DFT results

Task: estimate the DFT (PBE) result for a neutral N vacancy (site 4 of 6) in GaAl5N6 [Cm] (24-atom cell) (remark: doubtful).
Answer: total magnetization of the cell 0.125 Bohr magnetons and largest atomic spin magnetic moment 0.012 Bohr magnetons

Task: estimate the DFT (PBEsol) result for Au substituting for Zn in Cd2ZnS2Se [P3m1] (1 in 4) (remark: doubtful: the moment doesn't fit the electron count, so bands are partly filled on this k-mesh).
Answer: total magnetization of the cell 0.554 Bohr magnetons and largest atomic spin magnetic moment 0.134 Bohr magnetons

Q: What does DFT (PBEsol) give for a neutral Zn vacancy in MgZnO2 [R-3m] (28-atom cell) (remark: doubtful: the moment doesn't fit the electron count, so bands are partly filled on this k-mesh)?
A: The total magnetization of the cell is 1.713 Bohr magnetons and the largest atomic spin magnetic moment is 0.117 Bohr magnetons.

Task: estimate the DFT (PBE) result for a neutral Sc vacancy defect in orthorhombic Sc2AlN3 [Immm] (30-atom host supercell) (remark: doubtful).
Answer: total magnetization of the cell 0.192 Bohr magnetons and largest atomic spin magnetic moment 0.024 Bohr magnetons

Q: What does DFT (PBE) give for Mg on the Al site in delafossite AgAlO2 [R-3m] (1/7 substitution)?
A: The total magnetization of the cell is 0.999 Bohr magnetons and the largest atomic spin magnetic moment is 0.080 Bohr magnetons.

Q: What does DFT (PBE) give for Pb on the Ga site in beta-GaAlO3 (doped with 25% lead) (remark: doubtful: the moment doesn't fit the electron count, so bands are partly filled on this k-mesh)?
A: The total magnetization of the cell is 0.723 Bohr magnetons and the largest atomic spin magnetic moment is 0.164 Bohr magnetons.

Q: What does DFT (PBE) give for W on the Ta site in orthorhombic Al2TaNbO8 [Pnc2] (1/4 substitution)?
A: The total magnetization of the cell is 1 Bohr magnetons.

Task: estimate the PBE+D3 result for a neutral Al-on-As antisite (next to 3 Al and 1 Ga) in GaAlAs2 [P3m1] (under -0.8% of biaxial strain in the (0001) plane, 36-atom cell).
Answer: total magnetization of the cell 0.088 Bohr magnetons and largest atomic spin magnetic moment 0.007 Bohr magnetons

Task: estimate the r2SCAN meta-GGA result for C on the As site in trigonal Ga2AlP2As [P3m1] (1/4 substitution) (remark: doubtful).
Answer: total magnetization of the cell 0.221 Bohr magnetons and largest atomic spin magnetic moment 0.023 Bohr magnetons

Task: estimate the DFT (PBE) result for Mo substituting for Ta in ferroelectric LiTaO3 [R3c] (1 in 8).
Answer: total magnetization of the cell 0.998 Bohr magnetons

Task: estimate the HSE06 hybrid DFT result for a neutral Te vacancy defect (site 2 of 2) in trigonal Mo2SSeTe2 [P3m1] (24-atom host supercell) (remark: doubtful).
Answer: total magnetization of the cell 0.500 Bohr magnetons and largest atomic spin magnetic moment 0.229 Bohr magnetons

Q: What does r2SCAN meta-GGA give for H on the O site (next to 2 Zr) in rhombohedral La4HfZr3O14 [R-3m] (1/28 substitution)?
A: The total magnetization of the cell is 1 Bohr magnetons and the largest atomic spin magnetic moment is 0.090 Bohr magnetons.